Calculated properties

formula  space group  case  theory  remark  result
tetragonal CaY₃Si₈  P-4m2, #115  neutral vacancy on the Y sublattice (site 2 of 2), 48-atom supercell, referenced to the pure elements  DFT-PBEsol  doubtful  formation energy 3.23 eV
rutile VO₂  -  (100) slab, thickness t = 6.8 Å  DFT-r2SCAN  -  net magnetic moment 0.33 μB/atom
rhombohedral VSb₃Se₈  R-3m, #166  2D form, 1L  HSE06+D3(BJ)  doubtful: it includes the strain energy of another functional's geometry  formation energy -0.23 eV/atom
monoclinic AuGaS₂  Cc, #9  (010) slab, thickness t = 12.6 Å  DFT-PBEsol  -  electron affinity 4.26 eV
monoclinic Zr₂CoGe  P2₁/m, #11  (110) slab, thickness t = 9.0 Å  HISS  -  calculated band gap 0.00 eV
monoclinic SrGeN₂  P2₁/c, #14  -  DFT-HSE06  -  calculated band gap 3.95 eV
monoclinic CdHg₅S₃Se₃  Cm, #8  -  DFT-PBEsol  -  formation energy -0.24 eV/atom
Sc2Zr2BiAs  I4mm  neutral Zr-on-Bi antisite, 30-atom cell, from the pure elements  DFT-PBEsol  -  formation energy 3.24 eV
cubic NbIrCo₄  F-43m, #216  -  PBEsol+DMFT  -  largest lasting moment of a d shell in the paramagnet 0.623 μB; largest instantaneous moment of a d shell 1.739 μB
D022 VAl3  I4/mmm  As substituting for V, 1 in 9  r2SCAN+SOC  -  density of states within about 0.4 eV of the Fermi level 0.311 states/eV per atom
hexagonal FeGa₂Al₆  P-62m, #189  (10-10) slab, thickness t = 18.2 Å  WC  -  density of states within about 0.2 eV of the Fermi level 0.332 states/eV per atom; spin polarisation near the Fermi level 5.41 %; largest spin moment on one atom 0.599 μB
orthorhombic PbCdSn₂Te₂Se₂  Pmmm, #47  -  PET-OMat-S (machine-learned potential)  doubtful: the cell and its end members may not have kept one structure  energy of mixing from PbCdSn2Se4 and PbCdSn2Te4 in the Pmmm structure 36.23 meV/atom
tetragonal MgMnPd₆  I4mm, #107  neutral vacancy on the Mg sublattice, 32-site supercell  DFT-r2SCAN  -  mean outward shift of the defect site's first shell of neighbours -0.031 Å; largest shift of a host atom 0.039 Å
cubic CaPtP  P2₁3, #198  neutral interstitial N atom, 24-atom supercell, referenced to the pure elements  MACE-MPA-0 (machine-learned potential)  -  formation energy -0.02 eV
cubic MoPd₁₂  Im-3, #204  (001) slab, thickness t = 3.7 Å  DFT-HSE06  -  density of states within about 0.2 eV of the Fermi level 0.582 states/eV per atom
monoclinic ordered Cs₁.₅K₀.₅AuP  Pm, #6  -  DFT-HSE06  -  hole mass (harmonic mean over directions) 1.195 m_e